formula, symmetry, functional, volume [Å³ per atom]
tetragonal VRhNiZn, "P4mm, #99", PET-OMat-S (machine-learned potential), 13.0